GGA-PBE gives CdZnSb3I in Cc (remark: doubtful) a hole mass (harmonic mean over directions) of 0.595 m_e.

r2SCAN+D3(BJ) predicts that Ga4SeS3 in Cm has a hole mass (harmonic mean over directions) of 0.419 m_e.

GGA-PBEsol predicts that Cs2Pb2Sn2O7 in P-3 (remark: doubtful) has a hole mass (harmonic mean over directions) of 4.164 m_e.

PBEsol+D3(BJ) predicts that Cs3Mg3BrCl8 in Cm has a hole mass (harmonic mean over directions) of 1.290 m_e and an energy of mixing from CsMgCl3 and CsMgBr3 in the R-3m structure of 1.087 meV/atom.

GGA-PBE gives GeSn2SiO8 in P3 a hole mass (harmonic mean over directions) of 3.457 m_e.

GGA-PBE gives Ag5Cl3IBr in Imm2 a hole mass (harmonic mean over directions) of 0.652 m_e.

LDA predicts that a 2D form of Janus SnSSe (1 layer) has a hole mass (harmonic mean over directions) of 0.355 m_e.

SCAN predicts that Sr2ZrSnO6 in I4/m (remark: doubtful) has a hole mass (harmonic mean over directions) of 2.267 m_e.

GGA-PBE predicts that cubic perovskite BaSnO3 (remark: doubtful) has a hole mass (harmonic mean over directions) of 1.006 m_e.

PBEsol+D3 gives a sheet of β-GaS in P63/mmc (4 layers) (remark: doubtful) a hole mass (harmonic mean over directions) of 5.201 m_e.

PBE+D3(BJ) predicts that ZrNCl in R-3m has a hole mass (harmonic mean over directions) of 0.914 m_e.

LDA predicts that a sheet of Hg3B2O6 in R-3c (2 layers) (remark: doubtful) has a hole mass (harmonic mean over directions) of 2.268 m_e.

GGA-PBE predicts that In2GaAl3Sb6 in C2 has a hole mass (harmonic mean over directions) of 0.059 m_e and an energy of mixing from GaAlSb2 and InAlSb2 in the P-4m2 structure of 1.318 meV/atom.

GGA-PBEsol predicts that Sn2Ge2HfSi3O16 in Pmm2 has a hole mass (harmonic mean over directions) of 1.559 m_e.

LDA gives YTaBr8 in P2 (remark: doubtful) a hole mass (harmonic mean over directions) of 1.475 m_e.

GGA-PBE gives Ga2Al3NP4 in Cm a hole mass (harmonic mean over directions) of 0.315 m_e.

r2SCAN+rVV10 gives 6R-PbI2 a hole mass (harmonic mean over directions) of 0.996 m_e.

GGA-PBE gives AlInO3 in R3c a hole mass (harmonic mean over directions) of 2.673 m_e.

GGA-PBEsol predicts that a 2D form of Bi4Te3S3 (remark: doubtful) has a hole mass (harmonic mean over directions) of 0.277 m_e.

LDA gives GaTeCl in Pnnm a hole mass (harmonic mean over directions) of 0.353 m_e.

rev-vdW-DF2 predicts that Sn2Ge6S3Se5 in Pm has a hole mass (harmonic mean over directions) of 0.345 m_e.

GGA-PBEsol predicts that RbK2AuO in P4/mmm (remark: doubtful: the gap is so narrow that the bands may be inverted) has a hole mass (harmonic mean over directions) of 1.486 m_e.

GGA-PBEsol gives Sc6InGaAl4N12 in P-1 a hole mass (harmonic mean over directions) of 0.575 m_e and an energy of mixing from Sc3InAl2N6 and Sc3GaAl2N6 in the C2/m structure of 3.632 meV/atom.

r²SCAN gives GaAl3Sb2As2 in Pm a hole mass (harmonic mean over directions) of 0.219 m_e, a shear modulus (Hill average) of 37.41 GPa, a Young's modulus (Hill average) of 93.88 GPa, an energy of mixing from GaAl3Sb4 and GaAl3As4 in the Pm structure of 27.16 meV/atom, a Poisson's ratio (Hill average) of 0.255 and a Vickers hardness (empirical estimate) of 5.650 GPa.